Zn2PoO3Cl2 (P21/m, monoclinic) was studied in HSE, where its calculated band gap equals 4.18 eV.
Within HSE, KZn2ScS4 (P-3m1, trigonal) is found to have a calculated band gap of 2.73 eV.
CaIn2Te4 (Cccm) was studied in HSE, where its calculated band gap equals 1.48 eV.
Within HSE, gamma-In2S3 is found to have a calculated band gap of 1.34 eV. As measured, In2S3 (γ, P-3m1) has an optical gap of 1.44 eV (300 K, Sb-doped, absorption).
1T-Lu2CCl2 was studied in GW (G₀W₀@r2SCAN), where its calculated band gap equals 1.90 eV.
Ca2LuSbO6 (P21/c) was studied in r²SCAN, where its calculated band gap equals 4.47 eV.
Within HSE, hexagonal BaZrSe3 is found to have a calculated band gap of 0.07 eV.
Within HSE, Pb3ZrO6 (R3, rhombohedral) is found to have a calculated band gap of 3.01 eV.
Within HSE, CdSn2Br6 (R-3m, rhombohedral) is found to have a calculated band gap of 2.78 eV.
Within HSE, LiSnP (R3m, rhombohedral) is found to have a calculated band gap of 0.90 eV.
Within HSE, LiNbWO6 (R3) is found to have a calculated band gap of 4.33 eV.
SnOBr2 (Immm, orthorhombic) was studied in HSE, where its calculated band gap equals 2.39 eV.